DFT results

1. SrPtZnGa (R3m): DFT (PBE) average volume per atom 23 A^3/atom